First-principles data

| compound | symmetry | theory | effective density of valence states at 300 K [per cm³] | distance to the next valence band of its spin [eV] | distance to the valence top of the other spin [eV] |
|---|---|---|---|---|---|
| Sr₂YbSbO₆ | P2₁/c | r2SCAN | 1.4e+20 | 0.00 | 0.45 |
| ordered Ga₀.₅Al₀.₅CrO₃ | R3 | r²SCAN+U | 5e+20 | 0.05 | 1.37 |